First-principles data

bare Mo(110), surface Mo atom (bonded to 10 Mo, and to Cl of the adsorbate; level with the adsorbate-free surface's top heavy atom; one of 4 alike) beside intact adsorbed HfCp2Cl2, coverage 0.89 per nm²
functional: RPBE ΔSCF on r²SCAN+rVV10 geometries
remark: its lab check passed, but had no case like this; at best metastable, as a reacted form is lower
Mo 3d5/2 core-level binding energy relative to E_F (calibrated against one experimental peak): 227.67 eV
Mo 3d5/2 binding energy shift relative to the substrate peak: -0.22 eV